compound & space group & system & method & remark & result \\
\hline
substitutional Ru at the Ir site of the Σ5 (310)[001] symmetric tilt grain boundary in CsCl-type IrAl & - & Ir substitutional site, 1.3 Å off the boundary plane, 1 solute/0.85 nm² & r2SCAN & not checked against measurements & E_seg vs. substitutional solute in bulk IrAl (E_seg < 0: segregation favored) 0.83 eV \\
cubic Y2O3 & - & missing yttrium atom, charge +1, spin 1, on the Y site with 6 O at a mean 2.28 Å, about C1 symmetry, nucleus: O with 3 Y at 2.15 to 2.23 Å, 3.14 Å from the atom with the most spin & PBEsol on HSE06 geometries & the state is in doubt & isotropic part of the ¹⁷O hyperfine tensor -3.43 MHz; anisotropic ¹⁷O hyperfine coupling constant b (A∥ = a + 2b) -10.1 MHz; site spin magnetisation (Voronoi-cell integration) 0.140 electrons \\
reaction ZrCl* → Zr* + Cl* on Si-terminated ZrSi2(021) (axes c < a < b) & - & - & rev-vdW-DF2 & this method puts whole depositions too far uphill & reaction energy with each species adsorbed separately 0.65 eV \\
amorphous InGaZnO4 (cooled at 270 K/ps) & - & Zn atom (bonded to 4 O at 1.90 to 2.00 Å), defect-free, quenched sample 1 & LAK on r²SCAN geometries & such values missed their lab check; a learned potential made the glass & nuclear quadrupole coupling constant C_Q of ⁶⁷Zn -21.6 MHz \\
aqueous oxidation of the Si-Si bond of SiH2-SiH2 in the ring SiH2(SiH2)3 (a cluster model of amorphous silicon) by HO2⁻ & - & +3 explicit H₂O, c(etchant) = 1 mol/L, stepwise oxidation, alternative to the most favorable path found & LC-ωPBE-D3(BJ)/SMD//B3LYP-D4 & this method missed its lab check & Δ‡G at 25 °C (greatest increase from the reactants or any preceding local minimum) 55.1 kJ/mol \\
H–Si(100)(2×1) with one Si–H bond per dimer atom & - & surface Si atom (bonded to 3 Si, and to Hf of the adsorbate; 0.1 Å above the adsorbate-free surface's top heavy atom) beside the adsorbed product of the step Si-H* + HfI4 → Si-HfI3* + HI, areal coverage of 0.85 per square nanometer & r²SCAN on r²SCAN+rVV10 geometries & the product may have lower forms & ground-state QTAIM charge of Si -0.27 e; net Bader charge of the core-ionized silicon atom, core-hole charge included -1.39 e \\
ZnO (space group P63mc) doped with 1.2×10²¹ cm⁻³ Mo (2.78% of the Zn sublattice) & - & ordered neutral dopants, r2SCAN lattice parameters of the pristine host, site symmetry 3m, spin-orbit coupling neglected & HSE06 on r²SCAN geometries & not checked against measurements & calculated forbidden energy gap of the dopant-free host 2.514 eV \\
β-Si3N4 & - & silicon-site gold, charge 0, spin 1/2, about C1 symmetry, nucleus: Si with 4 N at 1.69 to 1.74 Å, 1.69 Å from the atom with the most spin, the lower in isotropic coupling's size of 2 such & r²SCAN on HSE06 geometries & the ground state is unsure & site spin magnetisation (Voronoi-cell integration) 0.009 electrons \\
SiI2 adsorbed on Cu(111) & - & - & detailed balance with unit sticking on rev-vdW-DF2 & this method missed its lab check on binding energies; some starts fell apart, so it may be short-lived & log10 of the thermal desorption rate constant k_des in s⁻¹ at 200 °C -6.3; log10 of the thermal desorption rate constant k_des in s⁻¹ at 300 °C -2.3; log10 of the thermal desorption rate constant k_des in s⁻¹ at 400 °C 0.5 \\
zinc-blende InP & F-43m & Co on In's site, charge -1, 3 unpaired electrons, no free-carrier scattering, 1e20 defects/cm³ & HSE06 (partly with r²SCAN force constants) + T-matrix and Boltzmann transport & the same calculation in r2SCAN missed its lab check on dopants that give free carriers; leaves out scattering by the defect's spin or reorientation & ⟨τph-def⁻¹⟩ at 0.5 THz (mass difference only) 0.011 ns⁻¹; ⟨τph-def⁻¹⟩ at 1 THz (mass difference only) 0.20 ns⁻¹; ⟨τph-def⁻¹⟩ at 1.5 THz (mass difference only) 1.5 ns⁻¹; ⟨τph-def⁻¹⟩ at 2 THz (mass difference only) 8.9 ns⁻¹; ⟨τph-def⁻¹⟩ at 3 THz (mass difference only) 61 ns⁻¹ \\
reaction RuOF4(g) + 1/2 CH3CH(CH3)OH(g) → Ru(s) + 3/2 CF2O(g) + 3/2 H2(g) + HF(g) & - & - & r²SCAN+rVV10//rev-vdW-DF2 & this method missed its lab check, putting depositions too far uphill & electronic energy of reaction -1.56 eV; reaction free energy ΔG(T = 200 °C, pi = 1 bar for each gas) -3.42 eV; reaction free energy ΔG(T = 300 °C, pi = 1 bar for each gas) -3.73 eV; reaction free energy ΔG(T = 400 °C, pi = 1 bar for each gas) -4.05 eV \\
reaction MoO(PhMe)* → MoO* + PhMe* on Mo(110) & - & - & optB88-vdW//rev-vdW-DF2 & the same calculation in rev-vdW-DF2 missed its lab check; the saddle has no imaginary mode on a rigid slab & forward activation barrier from the adsorbed reactant 0.82 eV \\